Calculations on LiMg₂Nd [Fm3̄m] with r²SCAN yield a ΔEf of 0.0 eV/atom.
With r²SCAN, we obtain for K₅PdSb₂ [R3̄m] a ΔEf of -0.5 eV/atom.
Calculations on CaNNa [P4₂/mmc] with r²SCAN yield a ΔEf of -0.2 eV/atom.
Calculations on CsNiO [Cmcm] with r²SCAN yield a ΔEf of -1.0 eV/atom.
With r2SCAN+U, we obtain for Cl₆K₂MnPd [I4/m] a ΔEf of -1.6 eV/atom.
With r²SCAN, we obtain for Be₂Li₂O₃ [Pnnm] a ΔEf of -2.5 eV/atom.
Calculations on Cl₂Eu₂H₄Zn [C2] with r²SCAN yield a ΔEf of -1.1 eV/atom.
With HSE06+D3, we obtain for K4Os2TaNbO12 [I41/amd] a ΔEf of -2.0 eV/atom.
Calculations on FeNi₄P [Pmn2₁] with r²SCAN yield a ΔEf of -0.2 eV/atom.
Calculations on Au₂CaMg [Fm3̄m] with r²SCAN yield a ΔEf of -0.7 eV/atom.
Calculations on AsMoRb [P6₃/m] with r²SCAN yield a ΔEf of -0.3 eV/atom.
Calculations on BCrF₅ [P2/c] with r2SCAN+rVV10 yield a ΔEf of -2.9 eV/atom.
Calculations on Ti5Sb2S3 [R-3m] (no spin) with GGA-PBE yield a ΔEf of -1.0 eV/atom.
Calculations on AlEuLi₂O₄ [I4̄2m] with r²SCAN yield a ΔEf of -2.8 eV/atom.
Calculations on m-HfO₂ with GGA-PBEsol yield a ΔEf of -3.6 eV/atom. When HfO2 (P21/c) is measured, the formation enthalpy is -1145 kJ/mol (monoclinic).
With r2SCAN+U, we obtain for MnO₁₃Te₆ [R3̄] a ΔEf of -1.3 eV/atom.
With GGA-PBE, we obtain for Ru2ZrIn [Fm-3m] a ΔEf of -0.4 eV/atom.
With vdW-DF3-opt2, we obtain for TlNbOBr4 [C2] a ΔEf of -1.3 eV/atom.
Calculations on Mn6PtGe [I422] with r²SCAN yield a ΔEf of -0.3 eV/atom.
Calculations on MnIr2Al4 [R-3m] with r²SCAN yield a ΔEf of -0.8 eV/atom.
With GGA-PBE, we obtain for BrCsIK [Pmma] a ΔEf of -1.6 eV/atom.
With r²SCAN, we obtain for FePdRhSn [I4̄m2] a ΔEf of -0.3 eV/atom.
With r²SCAN, we obtain for ReNi9Ga2 [P4/mmm] a ΔEf of -0.2 eV/atom.
With GGA-PBE, we obtain for ScRh3Si2 [P6/mmm] a ΔEf of -0.9 eV/atom.
With r2SCAN+rVV10, we obtain for InLi₂Sb [Fm3̄m] a ΔEf of -0.4 eV/atom.
Calculations on O₆Th₂Zr [Cm] with HSE yield a ΔEf of -3.8 eV/atom.
Calculations on NbIBr3 [P-1] with r2SCAN+D4 yield a ΔEf of -0.9 eV/atom.
With GGA-PBE, we obtain for BLaN₂ [R3̄m] a ΔEf of -1.3 eV/atom.
With r²SCAN, we obtain for N₄Th₃ [R3̄m] a ΔEf of -1.8 eV/atom. Experimentally, it has a formation enthalpy of -1298 kJ/mol (298 K).
Calculations on Ba₂H₆LiNa [P4mm] with r²SCAN yield a ΔEf of -0.5 eV/atom.
Calculations on Cl₂O₅Sc₂Sr₃ [I4/mmm] with r²SCAN yield a ΔEf of -3.4 eV/atom.
With HSE, we obtain for orthorhombic CrNdO₃ a ΔEf of -3.0 eV/atom.